GGA-PBEsol gives P substituting for S in CsLiFeS2 (Cmme) (1 in 12) (remark: doubtful: the cells may be in different spin or electronic states, so their differences needn't come from the stated change) a substitution energy of 1.63 eV.
r2SCAN+SOC gives Sb replacing Si in tetragonal Al3SrSi (I4mm, #107) (1 in 5) a substitution energy of 0.14 eV.
HSE gives Ag replacing Pt in A15 PtMo3 (1 in 8) a substitution energy of 2.23 eV.
GGA-PBEsol gives Sb substituting for Si in GdMnSi (P4/nmm) (1 in 8) a substitution energy of 0.34 eV.
r²SCAN predicts that V substituting for Zr in ZrPdAg (P4/nmm) (1 in 8) has a substitution energy of 1.09 eV.
PET-OMAD-S (machine-learned potential) predicts that B replacing C (site 3 of 3) in rhombohedral W2NbTaC3 (R3m, #160) (1 in 12) has a substitution energy of -0.22 eV.
HSE predicts that Cd substituting for Au in SrAuP (P63/mmc) (1 in 8) (remark: doubtful: it includes the strain energy of another functional's geometry) has a substitution energy of 1.44 eV.
r²SCAN gives Cr replacing Ru in orthorhombic RuTaP (Pnma, #62) (1 in 8) a substitution energy of 0.83 eV.
r²SCAN gives Si substituting for As (site 2 of 2) in B5P2As2Sb (R3m) (1 in 6) a substitution energy of 0.69 eV.
r²SCAN predicts that P replacing O (3-fold site) in orthorhombic silver aluminate (1 in 16) has a substitution energy of 5.03 eV.
PET-OMat-S (machine-learned potential) gives Rh replacing Hf in m-hafnium oxide (1 in 8) a substitution energy of 9.77 eV.
MS1 gives Sr substituting for Cs in Cs2Ge3Te5 (C2/m) (1 in 6) (remark: doubtful: it includes the strain energy of another functional's geometry) a substitution energy of -0.70 eV.
HSE gives Sn replacing Si (9-fold site) in hexagonal RuScSi (P-62m, #189) (1 in 9) a substitution energy of 1.23 eV.
GGA-PBEsol gives Si substituting for Al in Ga5AlSb6 (Pmm2) (1 in 4) (remark: doubtful) a substitution energy of 0.96 eV.
r2SCAN+D3(BJ) gives Cu replacing Pd (next to 4 Mo and 8 Pd) in tetragonal Pd6MoMg (P4/mmm, #123) (1 in 24) (remark: doubtful: it includes the strain energy of another functional's geometry) a substitution energy of 0.24 eV.
PET-MAD-S 1.6 (machine-learned potential) gives Be substituting for Pd in PdTe2 (P-3m1) (1 in 9) a substitution energy of 1.16 eV.